When the etch step *Al + *NH2 + HF(g) + NH3(g) → *Al-F + NH3(g) + NH3(g) (HF turning NH2 into NH3, with NH3 as the proton's relay) on AlN(0001) (top-layer Al sites: 75% Al-NH2, 25% Al-NH3) (in-plane cell area of 1.00 nm²) is calculated with transition-state theory on RPBE//r²SCAN+rVV10 (remark: not checked against measurements; the polar slab has an unscreened field), the log10 of the rate constant of crossing the barrier in s⁻¹ (from the adsorbed state, 25 °C) is -22.5, the log10 of the rate constant of crossing the barrier in s⁻¹ (from the adsorbed state, 250 °C) is -7.8 and the log10 of the rate constant of crossing the barrier in s⁻¹ (from the adsorbed state, 600 °C) is 0.0.
When a pair of neutral Cr and Co atoms in vacuum (collision: head-on, energy: CM frame, electronic state: lowest found) is calculated with scalar-relativistic LDA (remark: not checked against measurements), the distance of closest approach (at 1 eV) is 1.421 Å, the distance of closest approach (at 3 eV) is 1.361 Å, the distance of closest approach (at 10 eV) is 1.241 Å, the distance of closest approach (at 30 eV) is 1.090 Å, the distance of closest approach (at 100 eV) is 0.890 Å and the distance of closest approach (at 300 eV) is 0.696 Å.
When an inhibitor layer of benzotriazole (bound by benzotriazole + OH* → C6H4N3* + H2O) on a-HfO2 with a surface OH coverage of 6.7 per nm² (supercell area of 1.19 nm²) is calculated with optB88-vdW//r²SCAN+rVV10 (remark: r2SCAN+rVV10 missed its lab check on layers' densities and losses; one patch of a glass that a learned potential made), the reaction energy per added molecule (from 0 to 0.8 per nm²) is -0.48 eV, the reaction energy per added molecule (from 0.8 to 1.7 per nm²) is -0.38 eV, the reaction energy per added molecule (from 1.7 to 2.5 per nm²) is -0.86 eV, the reaction energy per added molecule (from 2.5 to 3.3 per nm²) is -0.52 eV, the reaction energy per added molecule (from 3.3 to 4.2 per nm²) is -0.27 eV and the reaction energy per added molecule (from 4.2 to 5 per nm²) is 0.80 eV.
When the gas-phase dissociation MgH(NEtMe) → MgH + NEtMe is calculated with B2GP-PLYP-D3(BJ)//ωB97X-D3(BJ) (remark: not checked against measurements), the bond dissociation energy at 0 K is 2.98 eV.
We ran PBEsol on HSE06 geometries on a carbon-site vacancy in 4H-SiC (4H polytype, charge -1, spin 1/2, on the quasi-cubic site of C, about Cs symmetry, nucleus: Si with 3 C at 1.95 to 2.07 Å and 1 Si at 2.55 Å, 2.77 Å from the atom with the most spin) and found that its net spin on the atom (in its Voronoi cell) is 0.105 electrons.
When decohesion at a (111) layer of yttrium atoms substituting for aluminum in Al (Fm-3m, cubic) (Γ_Y = 3.63 nm⁻² (1 per 4 primitive 2D cells), cell charge q = 0, cleaved between atomic planes spaced by 2.30 Å) is calculated with DFT-r2SCAN (remark: not checked against measurements), the change in the rigid work of separation per Y atom (from the pure crystal's) is -0.11 eV, the peak traction (in rigid separation) is 12.4 GPa and the relative change in the peak traction (from the pure crystal's) is -8.8 %.
When the etch step HBr(g) → Br (on 1 Ga) + H (on 1 O) (HBr splitting its H-Br bond, starting over Zn and O) on amorphous InGaZnO4 surface with 6.9 OH nm⁻² (cell area 1.16 nm²) is calculated with r²SCAN+rVV10 (remark: not checked against measurements; no saddle was found; one patch of a glass that a learned potential made; the surface is metastable, as it has a lower form), the activation barrier (from the start of the path) is 0.00 eV.
When a Zn atom (neighbours O at 1.93, 1.96, 2.00 and 2.03 Å; nearest metal Zn at 2.91 Å; 5.93 Å from the defect) at an O vacancy holding one H (charge 0; as H on metal; the missing O was bonded to 1 Ga and 2 Zn; nearest metals Ga at 1.6 Å, Zn at 2.1 Å, Zn at 2.9 Å, Zn at 3.1 Å and Zn at 3.5 Å) in gallium zinc oxide (amorphous, 1 Ga per 5 Zn) is calculated with HSE06 on r²SCAN geometries (remark: a learned potential made the glass; this form is never the stable one in HSE06), the net s spin on the atom (in its PAW sphere) is 0.001 electrons, the net p spin on the atom (in its PAW sphere) is 0.001 electrons and the net d spin on the atom (in its PAW sphere) is 0.001 electrons.
We ran optB88-vdW//rev-vdW-DF2 on the elementary step CH_ads → C_ads + H_ads at the Si-terminated Mo5Si3(110) surface (remark: the same calculation in rev-vdW-DF2 missed its lab check) and found that its activation barrier from the adsorbed reactant is 1.58 eV.
We ran ωB97M-V/C-PCM//B3LYP-D4 on the oxidation of the Ge–Si bond in GeH2(SiH3)-SiH3 (a cluster model of SiGe) by aqueous H2O2 in the presence of HCl (1 mol dm⁻³ preassociated etchant, 3 further water molecules treated explicitly, oxidation in one elementary step) (remark: this method missed its lab check) and found that its Gibbs energy of the reactant complex relative to the separated reactants (25 °C) is 37.3 kJ/mol, its Gibbs energy of the transition state relative to the separated reactants (Ge-O forms, Si-O forms, Ge-Si breaks, O-O breaks and H transfer, 25 °C) is 144.2 kJ/mol and its Gibbs energy of the product complex relative to the separated reactants (25 °C) is -425.1 kJ/mol.
We ran optB86b-vdW on r²SCAN geometries on nickel at the nitrogen position in Ta4N3 (I4/mmm, tetragonal) (ordered alloy, preferred inequivalent site, μ upper bounds from elemental references or spontaneous vacancy formation, without competing compounds) (remark: not checked against measurements) and found that its solution energy (Ta-rich, Ni from bulk Ni) is 2.61 eV and its solution energy (N-rich, Ni from bulk Ni) is 3.67 eV.
We ran scalar-relativistic r²SCAN on a pair of neutral Mg and P atoms in vacuum (most stable electronic state found within the spin-unrestricted approach) and found that its expectation value of S² (0.4 Å apart) is 1.63, its expectation value of S² (0.45 Å apart) is 0.76, its expectation value of S² (0.5 Å apart) is 0.75, its expectation value of S² (0.6 Å apart) is 0.76, its expectation value of S² (0.7 Å apart) is 0.76 and its expectation value of S² (0.8 Å apart) is 0.76.
We ran DFT-HSE06 on polar orthorhombic (Pca21) HfO2 with Sr on 6.25% of the cation sites and compensating vacancies on 3.12% of the O sites, with the dopants filling adjacent cation planes in turn, normal to the polar phase's b axis (Hf30Sr2O62 supercell, zero stress) (remark: not checked against measurements) and found that its computed band gap (counting any defect levels) is 5.1 eV.
We ran scalar-relativistic PBE0 on a pair of neutral Br and Pb atoms in vacuum (lowest-lying state found, measured from the free-atom dissociation limit) (remark: not checked against measurements; lacks spin-orbit coupling, which matters here) and found that its interaction energy (1.8 Å apart) is 6.700 eV, its interaction energy (2 Å apart) is 0.630 eV, its interaction energy (2.2 Å apart) is -2.106 eV and its interaction energy (2.4 Å apart) is -3.181 eV.
When the reaction AlH2(N(CH3)3)* → AlH(N(CH3)3)* + H* on Al-terminated γ-TiAl(110) is calculated with harmonic transition-state theory on optB88-vdW//rev-vdW-DF2 (remark: the same calculation in rev-vdW-DF2 missed its lab check on barriers), the log10 of the forward rate constant in s⁻¹ (200 °C) is 10.9, the log10 of the forward rate constant in s⁻¹ (300 °C) is 11.2, the log10 of the forward rate constant in s⁻¹ (400 °C) is 11.5 and the log10 of the backward rate constant in s⁻¹ (300 °C, per site at unit coverages) is 9.2.
We ran LDA on r²SCAN geometries on the coherent twin interface on the (10-12) plane in Os (P63/mmc, hexagonal) (remark: not checked against measurements) and found that its fault energy is 1372 mJ/m².
When the reaction Ru(Me-amd)2(CO)2* → Ru(CH3NC(CH3)NCH2)(Me-amd)(CO)2* + H* on Ru(10-15) (Me-amd: N,N'-dimethylacetamidinate) is calculated with rev-vdW-DF2 (remark: this method puts whole depositions too far uphill), the reaction energy (each species adsorbed separately) is -0.29 eV.
When the oxidation of the SiGeSn model compound Si(SiH3)(SnH3)(OH)–H at the Si–H bond with HO2⁻ in aqueous solution (microsolvated by 3 additional H2O, c(etchant) = 1 mol/L, oxidation in multiple steps) is calculated with LC-ωPBE-D3(BJ)/SMD//B3LYP-D4 (remark: this method missed its lab check), the Gibbs energy barrier at 25 °C (largest rise from the reactants or any minimum reached first) is 93.9 kJ/mol and the log10 of the Eyring rate per bond in s⁻¹ (25 °C, 1 mol/L of etchant) is -3.7.
We ran r²SCAN+rVV10 on a short-circuited capacitor of tetragonal P4mm BaTiO3(001) with VN(001) electrodes (17 cation planes thick, ending in TiO2, rock-salt VN strained to fit the film, abrupt single-domain model, at the interface that the polarization points away from) (remark: not checked against measurements) and found that its areal density of contacts from the film's Ti to the electrode's V is 25.4 per nm², its shortest length of contacts from the film's Ti to the electrode's V is 2.96 Å and its mean length of contacts from the film's Ti to the electrode's V is 2.96 Å.
We ran rev-vdW-DF2 on SiI3 on Ni-terminated delta-Ni2Si(100) (axes b < a < c) (remark: this method missed its lab check; some starts fell apart, so it may be short-lived) and found that its formation energy (against HI(g), SiH4(g) and H2(g)) is -4.83 eV.
We ran DFT-r2SCAN on Al on Zr's site in monoclinic ZrO2 (P21/c) (charge -1) (remark: such values missed their lab check) and found that its initial-state O 1s binding-energy shift from the perfect crystal (mean over 3 atoms 1.9 Å from the defect's centre) is -0.42 eV, its initial-state O 1s binding-energy shift from the perfect crystal (one atom 2.0 Å from the defect's centre) is -0.49 eV, its initial-state O 1s binding-energy shift from the perfect crystal (one atom 2.1 Å from the defect's centre, the lower in value of 2 sorts there) is -0.46 eV, its initial-state O 1s binding-energy shift from the perfect crystal (one atom 2.1 Å from the defect's centre, the higher in value of 2 sorts there) is -0.34 eV, its initial-state O 1s binding-energy shift from the perfect crystal (one atom 2.8 Å from the defect's centre) is -0.80 eV and its initial-state O 1s binding-energy shift from the perfect crystal (one atom 3.5 Å from the defect's centre) is -0.19 eV.
We ran B3LYP-D4/C-PCM on the reaction of the F⁻ anion with Ge(SiH3)F2–SiH3 (model compound for SiGe) that cleaves the Ge–Si linkage in water (3 added explicit waters, c(etchant) = 1 mol/L, along the associative path) (remark: this method missed its lab check; B3LYP-D4 and ωB97M-V disagree, so the saddle may be misplaced; ωB97M-V's barriers for Ge and SiGe are far above those from measured etch rates) and found that its Gibbs energy rise at 25 °C (between the two points that set ωB97M-V's barrier) is 164.1 kJ/mol.
We ran B3LYP-D4/C-PCM on the second transition state in the aqueous cleavage of the Si-N bond of Si(OH)3-NH2 (a cluster model of silicon nitride) by F⁻ (4 further explicit waters, etchant at 1 mol/L, associative path; at this point: H transfer) and found that its Si-N distance (bond to the leaving group) is 1.851 Å and its magnitude of the imaginary frequency is 994 cm-1.
We ran DFT-r2SCAN on a Ga dangling bond (backed by three N) near the interface of Al2O3 on Al0.25Ga0.75N(0001) (0.9 Å into the Al0.25Ga0.75N from interface 1, the Ga face, (0001), of Al0.25Ga0.75N against Al2O3, total charge 0, reaction: Ga-H + HF → Ga-F + H2) (remark: one path at one site in one model; an end point may not be fully relaxed; not checked against measurements) and found that its forward barrier is 0.25 eV.
We ran ωB97M-V//ωB97X-D3(BJ) on CrO2Cl⁻(g) → CrO2(g) + Cl⁻(g) (remark: not checked against measurements; the double hybrid and the other functionals disagree) and found that its dissociation energy at 0 K is 3.51 eV.
When a free-standing 1.32 nm diameter [110] nanowire of CoSi2 (Fm-3m) (41 atoms per repeat, as Co14Si27) is calculated with PBEsol on rescaled r²SCAN geometries (remark: this method missed its lab check on elements' work functions), the work function is 4.65 eV.
We ran harmonic transition-state theory on rev-vdW-DF2 on the reaction C2H2* → CHC* + H* on Al/Ni-terminated NiAl(110) precovered with 12.8 Al per nm² (0.94 nm² cell) (remark: this method missed its lab check on clean surfaces' barriers; an adsorbed state may be short-lived; the barrier may be too high, as the path starts above the reactants' lowest state) and found that its log10 of the backward rate constant in s⁻¹ (300 °C, per site at unit coverages) is 7.5.
We ran r²SCAN ΔSCF on r²SCAN+rVV10 geometries on an O atom (bonded to C and Ti; one of 4 alike) of intact adsorbed Ti(OEt)4 on (101) surface of α-cristobalite SiO2 with a single-silanol density of 4.9 nm⁻² (at a coverage of 0.61/nm²) (remark: its lab check passed, but had no case like this) and found that its core-level O 1s binding energy (from the vacuum level of the adsorbate-free surface, calibrated to one measured line) is 536.62 eV, its core-level O 1s binding-energy shift (relative to the substrate's own line) is -1.36 eV, its initial-state part of the O 1s shift (relative to the substrate's own line) is -0.54 eV and its final-state (screening) part of the O 1s shift (relative to the substrate's own line) is -0.82 eV.
We ran rev-vdW-DF2 on r²SCAN+rVV10 geometries on the reaction Si-O + H2O → Si-OH + H-O of one molecule with one Si-O bond in amorphous Y2Si2O7 network (one reaction site chosen for a low transition state: 1.57 Å bond, attacked Si 4-fold coordinated by O, leaving O linked to 1 Si and 1 Y at 139° from the bond) (remark: barely checked against measurements; a learned potential made the glass; other bonds change too; probably about 0.2 eV too low, to judge by coupled cluster on molecules; the search is unsure in glasses with a metal; the highest of 2 saddles; the attacked bond doesn't fully break; includes a lasting rearrangement of the glass; a higher saddle may lie on the way) and found that its transition-state energy (relative to the free gas and the empty glass) is 0.06 eV.
When the reaction Si-O + H2O → Si-OH + H-O of one molecule with one Si-O bond in amorphous Na2Si2O5 network (one representative bond, r = 1.56 Å, attacked atom Si (neighbors O ×4), leaving atom O (neighbors Si ×1, Na ×3, angles to the bond 112°/113°/144°)) is calculated with PBE0-D3(BJ) on r²SCAN+rVV10 geometries (remark: barely checked against measurements; a learned potential made the glass; other bonds change too; probably about 0.2 eV too low, to judge by coupled cluster on molecules; the search is unsure in glasses with a metal; the attacked bond doesn't fully break; includes a lasting rearrangement of the glass), the transition-state energy (relative to the free gas and the empty glass) is 1.14 eV.
We ran r²SCAN+rVV10 on rev-vdW-DF2 geometries on one Ru atom on suspended single-layer 1H-NbS2 with two vertically aligned S vacancies, one per face (remark: not checked against measurements; assumes that the spin changes freely; noisy, as this method makes the sheet falsely magnetic) and found that its barrier to pass through the sheet from where it lands is 1.98 eV.
When the gas-phase reaction Ga(CH2Ph)Cl2 → GaCl2 + CH2Ph is calculated with PBE0-D3(BJ), the Ga-C distance to the leaving ligand in the reactant is 1.951 Å, the total Wiberg-Mayer bond order to the leaving ligand is 0.83, the relaxed force constant of the bond that breaks is 229 N/m, the Bader charge on the leaving ligand in the reactant is -0.30 e and the electronic dissociation energy to unrelaxed fragments is 306 kJ/mol.